crystal; space group; case; functional; remark; calculated band gap [eV]; expt.
SrP3; C2/m, No. 12; -; r²SCAN; -; 0.78; -
alpha-B; R-3m; +1.2% biaxial strain in the (0001) plane; HISS; -; 2.53; unstrained B (phase not stated): band gap 1.5 eV (approximate)
BaPtF; R-3m, No. 166; -; HSE; -; 0.82; -
α-SnS; -; P = 1 GPa; HSEsol; -; 1.15; SnS (orthorhombic, Pnma) at ambient pressure: band gap 1.08 eV
MgSe; P4_2/mnm, No. 136; strained +3.38% in shear between [001] and [110]; PBEsol+D3(BJ); -; 2.50; unstrained MgSe (zincblende, F-43m): band gap 4.0 eV
Zr6AlC; R-3, No. 148; -; HSE; -; 0.00; -
ZnS; P3m1, No. 156; -; r²SCAN; -; 2.72; ZnS (sphalerite, F-43m): band gap 3.6 eV (at Γ)
FeF4; Cmmm, No. 65; under uniaxial strain of +1.5% in the [100] direction, other dimensions fixed; rVV10; "not the ground state; doubtful: two programs disagree under rVV10"; 0.34; -
GaSeBr; P2_1/m, No. 11; in the unit cell of GaSeCl; rVV10; -; 1.21; -
GeTe2; I4/mmm, No. 139; in the unit cell of SnTe2; r²SCAN+rVV10; -; 0.00; GeTe2 (phase not stated): optical gap 0.82 eV (film, annealed at 100 °C, partly crystallised, Tauc plot)
Ba2AgP; R3m, No. 160; -; LDA; -; 0.78; -
SnPb3Ge2Si2; C2; -; GGA-PBEsol; -; 0.00; -
Na7TaO6; R3, No. 146; -; r²SCAN; -; 3.38; -
Cs6OTe2; Fm-3m, No. 225; -; GGA-PBEsol; -; 1.71; -
La2CdSi2; Immm, No. 71; -; HSE; -; 0.00; -
MgZnO2; P-4m2, No. 115; +2% [001] uniaxial strain; B3LYP; -; 4.07; Mg0.5Zn0.5O (alloy): band gap 4.5 eV (film)
Mg3HgO4; Cmmm, No. 65; -; HSE; -; 2.12; -
CuAuMnGeSe4; I-4, No. 82; -; vdW-DF2; -; 0.00; -
B2NP; P-4m2, No. 115; -; DD-RSH-CAM; -; 2.17; -
Mg2ZnCdSe4; Cm; +2% biaxial strain in the (010) plane; HISS; -; 2.78; -
Rb3BAs2; C2/c, No. 15; P = 3 GPa; GW (G0W0 from PBEsol); -; 2.78; -
BeAg2SnTe4; I-42m; +2.25% shear strain between [100] and [001]; r²SCAN; -; 0.00; -
YAg4In; F-43m, No. 216; -; HSE; -; 0.00; -
Sc3Ni2Hg; P4/mmm, No. 123; in the unit cell of Sc3Ni2Zn; LDA (VWN); -; 0.00; -